Within DFT-PBEsol, hexagonal V2SiN2S2 (P-6m2, hexagonal) is found to have a lowest ω_opt(Γ) (< 0 if imaginary) of 154.6 1/cm.

Within DFT-r2SCAN, monoclinic Al8C3Si3 (C2/m, monoclinic) is found to have a density of states N(E) averaged over approximately E_F ± 0.4 eV of 0.217 states/eV per atom.

Within DFT-r2SCAN, orthorhombic TaNb2Ru9 (Cmmm, orthorhombic) ((100) in-plane biaxial strain of -0.8%) is found to have a mean atomic volume of 14.4 Å3/atom.

trigonal ScGaAl2N4 (P3m1, trigonal) ((0001)-plane biaxial strain: +1.5%, cell clamped out of plane) was studied in GW (G₀W₀@PBEsol), where its calculated E_g^dir equals 4.269 eV.